Calculated properties

When Cu1 La1 Sr2 (P4mm, no. 99) is calculated with PBEsol, the density of states N(E) averaged over approximately EF ± 0.2 eV is 1.314 states/eV per atom, the G_VRH is 12.59 GPa, the aggregate Young's modulus Y (VRH) is 31.77 GPa, the elastic stiffness constant C11 is 48.95 GPa, the elastic stiffness constant C12 is 9.23 GPa and the elastic stiffness constant C13 is 12.87 GPa.
When Al1 Cu1 Nb1 Ni1 (P63mc, no. 186) (with the lattice vectors of ZrNiCuAl) is calculated with r2SCAN+rVV10, the density of states N(E) averaged over approximately EF ± 0.2 eV is 0.563 states/eV per atom.
When N1 Pd1 V2 (R3m, no. 160) is calculated with r2SCAN, the density of states N(E) averaged over approximately EF ± 0.2 eV is 0.647 states/eV per atom, the mean magnitude of the group velocity on the Fermi surface is 3.088 10⁵ m/s, the orientationally averaged unscreened plasma frequency is 3.783 eV, the ab-plane unscreened plasma frequency is 4.139 eV, the Drude plasma energy ħω_p along the c axis is 2.945 eV and the bulk resistivity × MFP, directional mean is 12.20 10⁻¹⁶ Ω m².
We ran LDA on Hf2 Se3 Te3 Ti1 (P3m1, no. 156) (uniaxially strained by +1.5% along [11-20]) and found that its density of states N(E) averaged over approximately EF ± 0.2 eV is 0.295 states/eV per atom.
We ran PBEsol on Cd1 In1 La1 Y1 (F-43m, no. 216) and found that its density of states N(E) averaged over approximately EF ± 0.2 eV is 0.952 states/eV per atom, its mean magnitude of the group velocity on the Fermi surface is 2.512 10⁵ m/s, its G_VRH is 26.50 GPa, its aggregate Young's modulus Y (VRH) is 69.06 GPa, its elastic stiffness constant C11 is 74.62 GPa and its elastic stiffness constant C12 is 50.29 GPa.
When 3R-tantalum diselenide is calculated with LDA, the density of states N(E) averaged over approximately EF ± 0.2 eV is 0.817 states/eV per atom and the mean magnitude of the group velocity on the Fermi surface is 2.643 10⁵ m/s.
When Ag1 Au3 Zn4 (R-3m, no. 166) (under +3.38% shear between [0001] and [11-20]) is calculated with HSE06, the density of states N(E) averaged over approximately EF ± 0.2 eV is 0.216 states/eV per atom, the strain energy per atom is 1.489 meV atom⁻¹ and the tangential stress is 0.895 GPa.
When Au1 Mg1 Zn1 Zr1 (F-43m, no. 216) (with the lattice vectors of MgZrAuAg) is calculated with MS-PBEl, the density of states N(E) averaged over approximately EF ± 0.2 eV is 0.406 states/eV per atom and the mean magnitude of the group velocity on the Fermi surface is 5.819 10⁵ m/s.